Calculated properties

Compound	Space group	Case	Functional	Remark	Magnetic moment [μ_B/atom]
Fe2HfF8(110) surface	I-42m, #121	10.4 Å film	HISS	-	0.7
manganese monogermanide(10-10) surface	P6/mmm, #191	15.9 Å film	HSE06	-	1.5
CsErS2	R-3m, #166	-	PBEsol+SOC	-	0.7
Co2PtNi2	C2/m, #12	-	HSE06	-	1.2
Mn4AlSnC2(11-20) surface	P-6m2, #187	4.4 Å film	r2SCAN	not the ground state	1.4
K2AgVCl6	P-3m1	(10-10) surface, 17.8 Å film	r2SCAN	-	0.2
PdNiF6(10-10) surface	R-3, #148	5.7 Å film	r2SCAN	-	0.2
CoPtCu	P4mm	(110) surface, 7.6 Å film	r2SCAN+rVV10	-	0.7
B20 chromium monogermanide(001) surface	-	9.4 Å film	r2SCAN	doubtful	0.5
PdNi4(100) surface	C2/m, #12	3.6 Å film	PBEsol	-	0.7
Fe2Ir5Ni2	C2/m	(110) surface, 10.6 Å film	OFR2	not the ground state	0.8
NiAg2Cu4(11-20) surface	R3m, #160	5.3 Å film	HSE06	-	0.1
Co3Ag2Cu2(100) surface	I4mm, #107	5.3 Å film	HISS	-	0.8
Pt3Ni2Al(010) surface	Cmmm, #65	17.4 Å film	r2SCAN	-	0.4
FeBi2	I4/mcm, #140	-	HSE06	-	0.9
BaVAs2O8	C2/m	(100) surface, 8.2 Å film	PBEsol	-	0.1